compound, functional, remark, energy difference between substitutional H and the most stable state of H there [eV], ΔE(H_i) relative to the most stable H state there [eV]
H diffusion along the Σ11 (113)[1-10] symmetric tilt grain boundary in bcc Mo, DFT (PBEsol), the same calculation in r2SCAN missed its lab check, 1.25, 0.00